With r²SCAN, we obtain for Al<sub>3</sub>Hg<sub>2</sub>Pd<sub>3</sub>Ni [I4mm] a formation enthalpy of -0.60 eV/atom. With r²SCAN, we obtain for Sr12Be17O29 [F-43m] a magnetic moment of 0.00 Bohr magnetons per atom. With r²SCAN, we obtain for Pd<sub>4</sub>IrCo<sub>4</sub> [I4/mmm] a magnetic moment of 1.14 Bohr magnetons per atom. Calculations on Mn<sub>4</sub>Y<sub>3</sub>CaSrNaK<sub>2</sub>O<sub>16</sub> [P-1] with r²SCAN yield a ρ<sub>calc</sub> of 4.78 g/cm³, an energy relative to the most stable decomposition products of 37 meV atom⁻¹ and a cohesion energy of 5.45 eV/atom. Calculations on CsSe<sub>3</sub>S<sub>3</sub> [P-1] with HSE06 yield a calculated electronic band gap of 2.06 eV. With BEEF-vdW, on RPBE's structures, we obtain for the (0001) surface of LiHf2ZrS6 [P-31m] (slab: large) a ΔE<sub>ads</sub> of O* (DFT, BEEF-vdW) of 0.11 eV. With r²SCAN, we obtain for the (20-1) surface of Nd2SiO5 [C2/c] a surface energy γ of 0.96 J m-2. Calculations on Ag<sub>2</sub>NiLa<sub>2</sub> [I4/mmm] with r²SCAN yield a formation enthalpy of -0.21 eV/atom. Calculations on TcRu<sub>11</sub>O<sub>47</sub>Br [P1] with HSE06 yield a calculated band gap in the presence of spin-orbit coupling of 2.78 eV. Calculations on Nd<sub>5</sub>NSe<sub>4</sub> (211) [P2<sub>1</sub>/m] with r²SCAN yield a surface energy γ of 0.58 J m-2. With r²SCAN, we obtain for Ta<sub>3</sub>Ca<sub>2</sub>KO<sub>10</sub> [P2<sub>1</sub>] a formation enthalpy of -3.18 eV/atom. Calculations on Sn<sub>3</sub>GaAg<sub>7</sub>EuTe<sub>4</sub>Se<sub>8</sub> [P1] with r²SCAN+rVV10 (remark: the magnetic order is undecided) yield a largest local moment of 6.79 μB, a magnetization of 0.12 T and a lowest energy among non-FM spin configurations, referenced to FM of 0.0 meV per magnetic atom. Calculations on RuLi<sub>4</sub>H<sub>6</sub> [P4/mnc] (face: (0 0 1)) with r²SCAN+rVV10 yield a weighted surface energy of the Wulff shape of 0.71 J m-2, a Wulff area ratio A<sub>hkl</sub>/A<sub>total</sub> for the dominant form of 68 %, a Wulff shape flatness of 1, an elongation of the equilibrium morphology of 1, a particle sphericity from the Wulff construction of 0.91 and an E<sub>form</sub> (5 nm NP) of -0.423 eV/atom. With r²SCAN, we obtain for the (211) surface of KTaO3 [Pm-3m] (remark: may be polar) a surface energy γ of 2.43 J m-2. With r²SCAN, we obtain for NdBN<sub>3</sub>H<sub>3</sub> [P6<sub>3</sub>/m] a ρ<sub>calc</sub> of 3.84 g/cm³ and an energy relative to the most stable decomposition products of 25 meV atom⁻¹. Calculations on AlCu<sub>3</sub>Ho<sub>3</sub>Si<sub>2</sub> [Cmc2<sub>1</sub>] with r²SCAN yield a ρ<sub>calc</sub> of 7.69 g/cm³, an energy relative to the most stable decomposition products of 40 meV atom⁻¹ and a DOS(E<sub>F</sub>) of 0.28 per eV per atom.